crystal	case	theory	remark	Si-F bond distance [Å]	length of the shortest silicon–silicon bond [Å]	largest bond length d(Si–Si) [Å]	d(Si–O_ads) [Å]
Si(100)-(2×1) with the dangling bond of every dimer atom saturated by one F	surface Si atom (bonded to F and 3 Si, and to O of the adsorbate; 1.4 Å below the adsorbate-free surface's top heavy atom) beside intact adsorbed AlMe2(OiPr), surface coverage 0.85 nm⁻²	r2SCAN+rVV10	at best metastable, as a reacted form is lower	1.68	2.36	2.61	1.76